First-principles data

r2SCAN+rVV10 run on a free-standing (110) film of 8 cation layers cut from monoclinic (P21/c) HfO2, 2×1 cell, bare (remark: not checked against measurements) finished: tensile surface stress along the 10.50 Å in-plane lattice vector (compression negative) = -2.41 N/m, in-plane surface stress normal to the 10.50 Å lattice vector (positive = tensile) = 1.70 N/m, absolute off-diagonal component of the surface stress tensor, with one axis along the 10.50 Å cell edge = 0.23 N/m